Calculated properties

Formula & Space group & Theory & Formation enthalpy [eV per atom] \\
\hline
V6CrMn2 & C2/m & r2SCAN & -0.06 \\
NaHg(SO4)F & C2/c & r2SCAN & -1.56 \\
hexagonal La3 Y1 & #187 & r2SCAN & -0.01 \\
monoclinic Cd1 Cs2 Np2 Se6 & #12 & r2SCAN+rVV10 & -1.42 \\
orthorhombic Ca1 La2 Mg1 & #71 & r2SCAN & -0.02 \\
tetragonal P2 Se6 U1 & #84 & r2SCAN+rVV10 & -0.60 \\
Ni7PdSi8 & P-1 & r2SCAN & -0.46 \\
MgPtAu2 & P4/mmm & r2SCAN & -0.52 \\
Y2O2S & P63/mmc & r2SCAN & -3.50 \\
orthorhombic Cr1 Cu1 In1 S4 & #74 & r2SCAN & -0.70 \\
orthorhombic Ba2 S1 Si1 & #63 & r2SCAN+rVV10 & -1.46 \\
tetragonal Al1 Co6 Ge1 & #123 & r2SCAN & -0.13 \\